DFT results

Calculations on Mn1 Pd1 Sb4 (P2/m, #10) (UUDD spin arrangement) with HSEsol yield an average DOS within approximately ±0.4 eV of the Fermi level of 0.357 states/eV per atom and a highest spin moment of any atom of 3.191 μ_B.
Calculations on Fe8 Mn1 Pd1 Pt2 (Amm2, #38) (shear strain of +6.75% between the [001] and [010] directions) with EV93 (remark: not the ground state; doubtful: the cells may differ in a second way, such as a distortion that only some of them made, so their differences needn't come from the stated change) yield an average DOS within approximately ±0.4 eV of the Fermi level of 0.876 states/eV per atom.
With OFR2, we obtain for Ag2 In1 Sb1 Se4 (Cmme, #67) an average DOS within approximately ±0.4 eV of the Fermi level of 0.241 states/eV per atom.
Calculations on Mo1 S8 Ti2 V1 (Pmm2, #25) with rev-vdW-DF2 yield an average DOS within approximately ±0.4 eV of the Fermi level of 0.498 states/eV per atom.
With HSE06, we obtain for As1 Hg2 Sb3 Sn2 (Fmm2, #42) an average DOS within approximately ±0.4 eV of the Fermi level of 0.080 states/eV per atom.
Calculations on Al2 Cr1 (Pnma, #62) (NSP calculation) with LAK yield an average DOS within approximately ±0.4 eV of the Fermi level of 0.529 states/eV per atom.
With PBEsol, we obtain for Ag3 F7 Re1 (Cm, #8) an average DOS within approximately ±0.4 eV of the Fermi level of 0.330 states/eV per atom and a degree of spin polarisation around E_F of 90.02 %.
With HSE06, we obtain for Ni1 Rh1 Ta5 V1 (P1, #1) (P1 ordered phase, 50% dissimilar pairs) an average DOS within approximately ±0.4 eV of the Fermi level of 0.632 states/eV per atom.